hexagonal C2SiTa3 [P63/mmc, #194] / DFT-r2SCAN / magnetic moment 0.00 Bohr magnetons per atom
monoclinic BiS3Sb3Te3 [Cm, #8] / r²SCAN+rVV10 / magnetic moment 0.00 Bohr magnetons per atom